Compound; System; Theory; Remark; Mean change on doping in the bond vectors of cation layer 7, counted from the polarization's positive face [angstrom]
a free-standing (0001) film of 7 cation layers cut from wurtzite (P63mc) AlN; 2×2 cell, with 3 × (OH⁻ added on the positive face and H⁺ added on the negative face), doped with 1 Sc for Al per 33 Å² cell, dopants in the middle layers; r²SCAN+rVV10; not checked against measurements; 0.00